Computed values

BiInO2S [No. 107] / DFT-r2SCAN / electron band mass 0.68 m_e